DFT results

[MS2] RbAg3Se2 (space group P-3m1, #164) (remark: doubtful: it includes the strain energy of another functional's geometry): formation energy = -0.4 eV/atom
[DFT-PBEsol] magnesium zirconium trioxide (MgZrO3) (space group I4/mcm, #140): formation energy = -2.9 eV/atom
[DFT-HSE06] Ga4AsP2Bi (space group P-42m, #111): formation energy = -0.3 eV/atom
[DFT-PBEsol] WMoIrAg (space group Pmma, #51): formation energy = 0.1 eV/atom
[DFT-PBEsol] Ag2SbTe2Se (space group Cmc21, #36): formation energy = 0.0 eV/atom
[DFT-PBEsol] Mg3Sc4Rh (space group P4/mmm): formation energy = -0.3 eV/atom
[rVV10] disodium hexachloropalladate (Na2PdCl6) (space group R-3, #148): formation energy = -1.2 eV/atom
[WC] Cs2HgF4 (space group I4/mmm, #139) (remark: doubtful: it includes the strain energy of another functional's geometry): formation energy = -2.4 eV/atom
[PET-OMat-S (machine-learned potential)] Cd2Ge2PBi3 (space group C2, #5): formation energy = 0.1 eV/atom
[LAK] Pd12AlCd3 (space group Im-3m, #229) (remark: doubtful: it includes the strain energy of another functional's geometry): formation energy = -0.3 eV/atom
[DFT-HSE06] Ta5WRu6 (space group Immm, #71): formation energy = -0.5 eV/atom
[DFT-PBEsol] GdCuGe (space group P63/mmc, #194): formation energy = -0.7 eV/atom
[PET-OMAD-S (machine-learned potential)] InGa3PSb3 (space group P1, #1): formation energy = -0.1 eV/atom
[DFT (LDA)] Y2ScAu (space group Imm2) (remark: doubtful: it includes the strain energy of another functional's geometry): formation energy = -0.4 eV/atom
[MACE-MPA-0 (machine-learned potential)] IrAsTe (space group P213, #198): formation energy = -0.4 eV/atom
[DFT-HSE06] K3Mg2ZnAs3O12 (space group C2, #5): formation energy = -1.9 eV/atom
[DFT (LDA)] Hf2ZrNi (space group P4/mmm) (remark: doubtful: it includes the strain energy of another functional's geometry): formation energy = -0.2 eV/atom
[DFT-HSE06] AgPbAsS3 (space group P21/c, #14) (remark: doubtful: it includes the strain energy of another functional's geometry): formation energy = -0.3 eV/atom
[rev-vdW-DF2] In2Se5 (space group Cc): formation energy = -0.3 eV/atom
[optB88-vdW] MgHg2Se3 (space group Cm) (remark: doubtful: it includes the strain energy of another functional's geometry): formation energy = -0.5 eV/atom
[DFT-r2SCAN] Mg6Zr3Sc5 (space group Amm2, #38): formation energy = -0.1 eV/atom
[rVV10] LaYO2 (space group R-3m, #166) (remark: doubtful: it includes the strain energy of another functional's geometry): formation energy = -3.1 eV/atom
[DFT-r2SCAN] Pd2Cu2InSn (space group I4mm): formation energy = -0.2 eV/atom
[DFT-HSE06] Cs4Pb2Cl4I3Br (space group Amm2): formation energy = -1.6 eV/atom
[DFT-PBEsol] KSnH (space group P21/m, #11): formation energy = -0.2 eV/atom
[DFT-PBEsol] Sc4BiTe3 (space group Cmmm, #65): formation energy = -1.1 eV/atom
[DFT-PBEsol] YMnFeSi2 (space group I-4m2): formation energy = -0.7 eV/atom
[DFT-HSE06] La3YRu4Pb4Si4 (space group Cm, #8): formation energy = -0.8 eV/atom
[r2SCAN+rVV10] Hf3Co2CuAu2 (space group Ama2, #40) (remark: doubtful: it includes the strain energy of another functional's geometry): formation energy = -0.4 eV/atom
[DFT-HSE06] CsLi3Ta3NbS12 (space group R-3, #148): formation energy = -1.0 eV/atom
[DFT-PBEsol] Nb2TaMo6 (space group C2/m, #12): formation energy = -0.1 eV/atom
[PET-OMAD-S (machine-learned potential)] Hf4CuAg3Ge8 (space group I-42m): formation energy = -0.4 eV/atom